{"compound": "a-SiO₂ with a surface OH coverage of 4.1 per nm²", "system": "reaction Ru(chd)(CO)3 → Ru(chd)(CO)2* + CO (Ru(chd)(CO)3 = tricarbonyl(1,3-cyclohexadiene)ruthenium) at a full inhibitor layer of trimethoxy(propyl)silane (bound by Si(nPr)(OMe)3 + H* → SiC5H13O2* + CH4O; 2.8 per nm²), 1.45 nm² supercell, gas pressure 10 Pa", "method": "transition-state theory on ωB97M-V//r2SCAN+rVV10", "remark": "not checked against measurements; from a constrained structure, not a true saddle; one patch of a glass that a learned potential made; the slab has a lower form; with estimated vibrations", "base-10 logarithm of the unimolecular rate constant from the adsorbed state in s⁻¹ at 250 °C": -22.3}